{"formula": "AgMnSnO4", "sg": "Pmc2_1, No. 26", "xc": "PBE+U", "cell volume per atom [Å3/atom]": 13.2}
{"formula": "Sr3ZrTiRuO9", "sg": "P3m1, No. 156", "case": "[0001] axis strained by -2.4%, remaining dimensions unchanged", "xc": "HSE06", "magnetic moment per atom [Bohr magnetons per atom]": 0.13}
{"formula": "CaTa2V2O11", "sg": "R-3m, No. 166", "xc": "PBE+U", "ΔE_f [eV atom⁻¹]": -2.99}
{"formula": "TaVS2Se2", "sg": "P3m1", "case": "on the lattice of TaMoS2Se2", "xc": "vdW-DF2", "magnetic moment per atom [Bohr magnetons per atom]": 0.16}
{"formula": "Hg2ZnCd3SSe5", "sg": "P3m1", "xc": "revPBE+D3(BJ)", "cell volume per atom [Å3/atom]": 27.1}
{"formula": "MoSe2", "case": "two-dimensional crystal", "xc": "HSE06@PBE", "conduction band minimum below the vacuum level [eV]": 3.33}
{"formula": "InAlSn2O6", "sg": "R3, No. 146", "case": "(0001)-plane biaxial strain: +0.5%", "xc": "LDA", "calculated bandgap energy [eV]": 1.07}
{"formula": "CrFeB2", "sg": "Pmc2_1, No. 26", "xc": "MACE-MPA-0 (machine-learned potential)", "cell volume per atom [Å3/atom]": 8.1}
{"formula": "Si2GeSn", "sg": "P-4m2, No. 115", "case": "[001] axis strained by -3%, remaining dimensions unchanged", "xc": "HSE06@PBE", "calculated direct band gap [eV]": 0.638}
{"formula": "TaInPCl", "case": "two-dimensional crystal, -1.5% in-plane biaxial strain", "xc": "LDA", "calculated bandgap energy [eV]": 0.00}
{"formula": "WMn", "sg": "Cmmm, No. 65", "xc": "PBEsol", "cell volume per atom [Å3/atom]": 13.4}
{"formula": "CuCl2", "case": "sheet, +1.5% uniaxial strain in its plane, at right angles to a shortest lattice vector", "xc": "PBE", "remark": "doubtful", "magnetic moment per atom [Bohr magnetons per atom]": 0.04}
{"formula": "SnGeO4", "sg": "Pmn2_1, No. 31", "xc": "GW (G0W0 from PBE)", "calculated bandgap energy [eV]": 1.97}
{"formula": "Sn4S7Se", "sg": "R3m, No. 160", "xc": "LDA", "ΔE_f [eV atom⁻¹]": -0.48}
{"formula": "CdHgI4", "sg": "C2/m, No. 12", "xc": "PBE+D3(BJ)", "calculated bandgap energy [eV]": 1.09}
{"formula": "NbAl5", "sg": "R-3c, No. 167", "xc": "MACE-MPA-0 (machine-learned potential)", "lowest zone-center optical phonon frequency (negative if imaginary) [cm-1]": 134.9}